According to r²SCAN ΔSCF on r²SCAN+rVV10 geometries, an Al atom (in C4H13AlN; bonded to 2 H and N, and to 3 Cu of the surface) of reacted AlH3(NEtMe2) (split into C4H13AlN (on Cu) and H (on Cu)) on adsorbate-free Cu (111) facet (adsorbed at a surface density of 1.14 × 10¹⁴ per cm²) (remark: not checked against measurements; other products may be lower) has a core-level Al 2p3/2 binding-energy shift (relative to Al bonded to 3 H and N in gaseous AlH3(NEtMe2), after adding the adsorbate-free surface's work function) of -0.56 eV, an initial-state part of the Al 2p3/2 shift (relative to Al bonded to 3 H and N in gaseous AlH3(NEtMe2), after adding the adsorbate-free surface's work function) of 2.52 eV and a final-state (screening) part of the Al 2p3/2 shift (relative to Al bonded to 3 H and N in gaseous AlH3(NEtMe2), after adding the adsorbate-free surface's work function) of -3.08 eV. At the HSE06 ΔSCF on r²SCAN+rVV10 geometries level, an Al atom (bonded to 3 O) of gaseous triisopropoxoaluminium (Al(OiPr)3) (free molecule) (remark: its lab check passed, but lacked some of these elements) shows a core-level Al 2p3/2 binding-energy shift (relative to Al bonded to 3 Cl in gaseous AlCl3) of -2.75 eV. According to r²SCAN ΔSCF on r²SCAN+rVV10 geometries, an Al atom (in AlCl; bonded to Cl, and to 3 O of the surface) of the adsorbed product of the step O-H* + O-AlMeCl* → (O)2AlCl* + CH4 (earlier: AlMe2Cl monomer binds at O-H and loses Me as CH4) on hydroxylated α-Al2O3(0001) surface with 15.3 bridging OH groups per nm² (adsorbed at a surface density of 0.73 × 10¹⁴ per cm²) (remark: not checked against measurements; the product may have lower forms) has a core-level Al 2p3/2 binding-energy shift (relative to Al bonded to 2 C and Cl in gaseous AlMe2Cl) of -2.41 eV, an initial-state part of the Al 2p3/2 shift (relative to Al bonded to 2 C and Cl in gaseous AlMe2Cl) of -1.54 eV and a final-state (screening) part of the Al 2p3/2 shift (relative to Al bonded to 2 C and Cl in gaseous AlMe2Cl) of -0.87 eV. At the r²SCAN ΔSCF on r²SCAN+rVV10 geometries level, a surface Al atom (bonded to 6 Ru and 4 Al, and to N of the adsorbate; level with the adsorbate-free surface's top heavy atom) beside intact adsorbed pyrrole on pristine RuAl (110) facet (adsorbed at a surface density of 1.00 × 10¹⁴ per cm²) (remark: its lab check passed, but had no case like this) shows a core-level Al 2p3/2 binding-energy shift (relative to the substrate's own line) of 0.65 eV, an initial-state part of the Al 2p3/2 shift (relative to the substrate's own line) of 0.71 eV and a final-state (screening) part of the Al 2p3/2 shift (relative to the substrate's own line) of -0.06 eV.